According to DFT (r2SCAN), SnMn<sub>2</sub>S<sub>4</sub> (#65) has a calculated band gap of 0.32 eV.
At the PET-OMAD-S (machine-learned potential) level, MoTiTa<sub>2</sub>C<sub>2</sub> (#156) (remark: without LO-TO splitting) shows a top optical phonon of 677 cm⁻¹.
At the DFT (PBE) level, SnK<sub>4</sub>Te<sub>4</sub> (#215) shows an energy of formation of -0.82 eV per atom.
At the DFT (PBE) level, VSi<sub>5</sub>C<sub>6</sub> (#156) shows a volume of 10.7 Å³ per atom.
According to DFT (PBE), AlCsSeTe (#69) (-1.5% uniaxial strain parallel to [010]) has a longest distance from Cs to its first shell of neighbours of 3.907 Å and a mean transverse strain of 0.344 %.
At the PBE+D3(BJ) level, Hf4S3Se3Te2 (Pm) shows a density of states within about 0.4 eV of the Fermi level of 0.166 states/eV per atom.
According to PET-MAD-S 1.6+D3(BJ) (machine-learned potential), SnZrCs4I12 (#166) has an energy of formation of -1.53 eV per atom.
According to DFT (LDA), NiFeB (#69) (remark: doubtful: it includes the strain energy of another functional's geometry) has an energy of formation of -0.31 eV per atom.
At the DFT (PBEsol) level, BiZn (#61) (biaxial ε<sub>∥</sub> = +4.5%, (001) plane) shows a density of states within about 0.4 eV of the Fermi level of 0.199 states/eV per atom and a mean in-plane stress, positive in tension of 2.804 GPa.
At the DFT (PBEsol) level, NiPdTi<sub>2</sub>Si<sub>4</sub> (#6) shows a lattice constant a of 4.727 Å, a lattice constant b of 3.713 Å, a lattice constant c of 6.309 Å, a density of 5.601 g/cm³, a mean distance to the nearest neighbour of 2.405 Å and a β of the conventional cell of 92.32 °.
At the PBE+D3(BJ) level, W<sub>3</sub>MoS<sub>6</sub>Se<sub>2</sub> (#8) (-0.8% uniaxial strain parallel to [001]) (remark: doubtful) shows a mean electron mass of 0.52 electron masses.
At the PET-OMat-S (machine-learned potential) level, Co<sub>9</sub>Mg<sub>5</sub>P<sub>7</sub> (#174) (+1% uniaxial strain parallel to [0001]) shows an energy relative to the unstrained cell of 0.491 meV/atom and a uniaxial stress, positive in tension of 1.303 GPa.
At the DFT (PBEsol) level, TaScMg<sub>2</sub> (#25) (biaxial ε<sub>∥</sub> = -2%, (001) plane) shows a density of states within about 0.2 eV of the Fermi level of 1.048 states/eV per atom, an energy relative to the unstrained cell of 4.385 meV/atom and a mean in-plane stress, positive in tension of -1.897 GPa.
According to DFT (PBE), Mo<sub>3</sub>WN<sub>4</sub> (#164) (biaxial ε<sub>∥</sub> = -1%, (0001) plane) has a strain normal to the (0001) plane of 0.564 %.
At the r2SCAN+SOC level, cubic thallium(I) iodide shows a calculated band gap of 1.17 eV. When TlI (Cmcm) is measured, the band gap is 2.79 eV.
At the PBE+D3(BJ) level, InB<sub>4</sub>P<sub>5</sub> (#8) shows a density of states within about 0.2 eV of the Fermi level of 0.083 states/eV per atom.